Simulation summary

amorphous SiO2 surface with OH at an areal density of 4.1 nm⁻², surface O atom (bonded to Si, and to Mg of the adsorbate; accepting an H bond from O; 0.2 Å below the adsorbate-free surface's top heavy atom) beside the adsorbed product of the step O-H* + O-Mg(C5H5)* → (O)2Mg* + CpH (earlier: MgCp2 binds at O-H and loses Cp as CpH), surface coverage 0.69 nm⁻² by r²SCAN ΔSCF on r²SCAN+rVV10 geometries (remark: its lab check passed, but had no case like this; one small patch, and a learned potential made the glass; the surface is metastable, as it has a lower form; the product may have lower forms) => core-level O 1s binding energy (from the vacuum level of the adsorbate-free surface, calibrated to one measured line) 536.62 eV, core-level O 1s binding-energy shift (relative to the substrate's own line) -1.59 eV, initial-state part of the O 1s shift (relative to the substrate's own line) -1.41 eV, final-state (screening) part of the O 1s shift (relative to the substrate's own line) -0.18 eV